First-principles data

1. indium phosphide InP, Si atom occupying an In lattice site adjacent to a missing In atom (Si_In–v_In), charge -1, spin 1/2, about C1 symmetry, nucleus: In with 4 P at 2.54 to 2.61 Å, 2.55 Å from the atom with the most spin: PBEsol on HSE06 geometries (remark: the isotropic part lacks core polarization) Fermi contact hyperfine parameter a of ¹¹⁵In -72.5 MHz, ¹¹⁵In anisotropic HF coupling A_aniso (A∥ = A_iso + 2A_aniso) 3.12 MHz
2. bixbyite In2O3 (Ia-3), Ga on In's site next to Mo on In's site, charge +1, spin 1, on the In site with 6 O at a mean 2.18 Å and the In site with 6 O at a mean 2.19 Å, about C1 symmetry, nucleus: In with 6 O at 2.12 to 2.25 Å, 3.32 Å from the atom with the most spin: r²SCAN on HSE06 geometries (remark: the isotropic part lacks core polarization) Fermi contact hyperfine parameter a of ¹¹⁵In 143 MHz, ¹¹⁵In anisotropic HF coupling A_aniso (A∥ = A_iso + 2A_aniso) 1.83 MHz
3. wurtzite GaN (P63mc), In on Ga's site next to Mg on Ga's site, charge 0, spin 1/2, about C1 symmetry, nucleus: In with 4 N at 2.07 to 2.13 Å, part of the defect, 4.6 Å from the atom with the most spin: DD-PBE0 on HSE06 geometries (remark: may not be the lowest state of this charge; the cell is far too small for this state; sensitive to the k-mesh; the isotropic part lacks core polarization) Fermi contact hyperfine parameter a of ¹¹⁵In -57.3 MHz, ¹¹⁵In anisotropic HF coupling A_aniso (A∥ = A_iso + 2A_aniso) 2.92 MHz
4. indium gallium zinc oxide InGaZnO4 (P2/m), Re atom occupying a Ga lattice site (Re_Ga), Ga and Zn ordered in rows, charge +1, spin 3/2, about C1 symmetry, nucleus: In with 6 O at 2.13 to 2.25 Å, 3.7 Å from the atom with the most spin: DD-PBE0 on HSE06 geometries (remark: the isotropic part lacks core polarization) Fermi contact hyperfine parameter a of ¹¹⁵In 27.1 MHz, ¹¹⁵In anisotropic HF coupling A_aniso (A∥ = A_iso + 2A_aniso) 1.44 MHz